First-principles data

Crystal & Symmetry & Functional & Atomic volume [Å3/atom] \\
\hline
In$_{3}$AuLa$_{2}$ & Pmm2 & r²SCAN & 27.3 \\
Zr$_{4}$AsTe$_{5}$ & C2/m & r2SCAN+rVV10 & 27.2 \\
Zn$_{4}$CoZr$_{5}$ & P4/mmm & r²SCAN & 18.0 \\
C$_{12}$H$_{11}$N$_{3}$OS & P$\bar{1}$ & r2SCAN+rVV10 & 9.9 \\
SrSiAs$_{2}$ & C2/c & r2SCAN+rVV10 & 25.2 \\
IrPdZnIn & Pmmm & r²SCAN & 15.4 \\
Pd$_{6}$MnMg$_{2}$ & P4$_{2}$/mnm & r²SCAN & 15.2 \\
FeZr$_{2}$Sc & Pnma & r²SCAN & 20.4 \\
Na2MnSe2 & Ibam & r2SCAN+rVV10 & 23.5 \\
Ga$_{2}$ZnCu$_{9}$ & P4/mmm & r²SCAN & 12.1 \\
Mo$_{5}$WNb$_{6}$ & Immm & r²SCAN & 16.7 \\
SnCu$_{2}$Pd$_{3}$ & Cmmm & r²SCAN & 14.7 \\
K2HgSn & Cmcm & r²SCAN & 37.6 \\
InZnPt & P$\bar{6}$2m & r²SCAN & 17.6 \\
SnBeK$_{2}$F$_{6}$ & P1 & r²SCAN & 18.2 \\
Ag3Au2Zn3 & Pmmm & r²SCAN & 16.1 \\